DFT results

## clean cobalt (0001) versus OH-terminated amorphous SiO2 (4.1 OH/nm²), initial uptake of tricarbonyl(trimethylenemethane)ruthenium after the inhibitor aniline (100 Pa; a layer with a one-molecule gap in each cell wherever it stays), gas-phase precursor at a pressure of 10 Pa
transition-state theory on r²SCAN+rVV10 (no better than guessing on published processes) results
remark: this method missed its lab check on sticking probabilities; first steps on ideal surfaces, not a film's selectivity; one patch of a glass that a learned potential made; the reference surface relaxed to a lower form; the slab has a lower form; this approach missed its lab check on selectivity; uptake on Co(0001) is rough
orders of magnitude by which uptake on Co(0001) is faster than on SiO2 at 150 °C: 7.6